Calculated properties

Q: What does ωB97X-D3(BJ) give for gaseous P(NEtMe)2(OH)⁺ (doublet, cation of: bis(ethylmethylamino)(hydroxy)phosphine)?
A: The Hirshfeld charge of the phosphorus atom is 0.46 e, the least positive Hirshfeld charge on one ethylmethylamido ligand is 0.20 e, the most positive Hirshfeld charge on one ethylmethylamido ligand is 0.31 e, the total Hirshfeld charge on the hydroxido ligand is 0.03 e, the Hirshfeld ρs(P) is 0.47 and the lowest Hirshfeld spin population on one ethylmethylamido ligand is 0.10.